Calculated properties

With r2SCAN+rVV10, we obtain for an N atom (in C8H24N4Ta; bonded to 2 C and Ta; N-C 1.45 Å, N-Ta 2.05 Å) of the adsorbed product of the step Ta(NMe2)5 → Ta(NMe2)4* + NMe2* on bare amorphous InGaZnO4 substrate (adsorbate coverage of 0.86 per nm²) (remark: one small patch, and a learned potential made the glass; the product may have lower forms) a height above the adsorbate-free surface's top heavy atom of 2.9 Å.

Calculations on a Cl atom (in Cl4Ta; bonded to Ta, and to Ir of the surface; Cl-Ta 2.56 Å, Cl-surface Ir 2.40 Å; one of 2 alike) of reacted TaCl5 (split into Cl4Ta (on Ir and O) and Cl (on Ir)) on Ir(111) with one fcc-bound O atom per four top-layer Ir atoms (2×2 periodicity) (adsorbate coverage of 0.98 per nm²) with r2SCAN+rVV10 (remark: other products may be lower) yield a height above the adsorbate-free surface's top heavy atom of 1.2 Å.

With r2SCAN+rVV10, we obtain for a C atom (bonded to 3 C and Ru; C-C 1.43 to 1.49 Å, C-Ru 2.21 Å) of intact adsorbed Ru(EtCp)2 on pristine rhodium (111) substrate (adsorbate coverage of 1.01 per nm²) (remark: partly dissociated, with a bond stretched by over 18%) a height above the adsorbate-free surface's top heavy atom of 3.3 Å.

Calculations on a Cl atom (in CHCl3MoO2; bonded to Mo; Cl-Mo 2.26 Å) of the adsorbed product of the step O-MoCl4* + HCOOH → O-MoCl3(O2CH)* + HCl (earlier: MoCl5 binds at O-H and loses Cl as HCl) on α-cristobalite SiO2(101) with 4.9 single silanols per nm² (coverage 0.61 per nm²) with r2SCAN+rVV10 (remark: the product may have lower forms) yield a height above the adsorbate-free surface's top heavy atom of 2.2 Å.

Calculations on a C atom (in C5O5W; bonded to O and W, and to 3 W of the surface; C-O 1.29 Å, C-W 2.12 Å, C-surface W 2.22 to 2.43 Å) of reacted W(CO)6 (split into C5O5W (on W) and CO (on W)) on pristine tungsten (110) substrate (adsorbate coverage of 0.88 per nm²) with r2SCAN+rVV10 (remark: other products may be lower) yield a height above the adsorbate-free surface's top heavy atom of 1.6 Å.

With r2SCAN+rVV10, we obtain for an O atom (in C5O5W; bonded to C, and to Co of the surface; O-C 1.22 Å, O-surface Co 2.09 Å) of reacted W(CO)6 (split into C5O5W (on Co) and CO (on Co)) on pristine cobalt (0001) substrate (adsorbate coverage of 1.19 per nm²) (remark: other products may be lower) a height above the adsorbate-free surface's top heavy atom of 2.1 Å.

Calculations on a C atom (bonded to N and 2 C; C-N 1.35 Å, C-C 1.40 to 1.41 Å) of intact adsorbed benzotriazole on HfO2(-111) (monoclinic, hydroxylated, 2.3 terminal OH nm⁻² + 2.3 bridging OH nm⁻²) (adsorbate coverage of 0.76 per nm²) with r2SCAN+rVV10 yield a height above the adsorbate-free surface's top heavy atom of 2.6 Å.

Calculations on an F atom (in F5Mo; bonded to Mo; F-Mo 1.85 Å) of reacted MoF6 (split into F5Mo (on O and Ti) and F (on Ti)) on pristine anatase TiO2(101) (adsorbate coverage of 0.86 per nm²) with r2SCAN+rVV10 (remark: other products may be lower) yield a height above the adsorbate-free surface's top heavy atom of 3.2 Å.

With r2SCAN+rVV10, we obtain for a Cl atom (bonded to Al of the surface; Cl-surface Al 2.13 Å) of the adsorbed product of the step HfCl3* → HfCl2* + Cl* (earlier: HfCl4 dissociates at its bond to Cl) on clean (0001) face of Al2O3 in the alpha phase (adsorbate coverage of 0.73 per nm²) (remark: the product may have lower forms) a height above the adsorbate-free surface's top heavy atom of 2.6 Å.

With r2SCAN+rVV10, we obtain for an O atom (bonded to C, and to Ti of the surface; O-C 1.24 Å, O-surface Ti 2.10 Å) of intact adsorbed W(CO)6 on clean (100) surface of TiN (adsorbate coverage of 0.86 per nm²) a height above the adsorbate-free surface's top heavy atom of 2.0 Å.

With r2SCAN+rVV10, we obtain for a Cl atom (in Cl3Nb; bonded to Nb; Cl-Nb 2.33 Å) of reacted NbCl5 (split into Cl3Nb (on Al and Ru) and 2 × Cl (on Al and Ru)) on clean (110) surface of RuAl (adsorbate coverage of 1.00 per nm²) (remark: other products may be lower) a height above the adsorbate-free surface's top heavy atom of 2.8 Å.

Calculations on a C atom (bonded to O and Mo, and to 3 Mo of the surface; C-O 1.25 Å, C-Mo 2.26 Å, C-surface Mo 2.07 to 2.62 Å) of intact adsorbed Mo(CO)6 on pristine molybdenum (110) substrate (adsorbate coverage of 0.89 per nm²) with r2SCAN+rVV10 (remark: partly dissociated, with a bond stretched by over 18%) yield a height above the adsorbate-free surface's top heavy atom of 1.7 Å.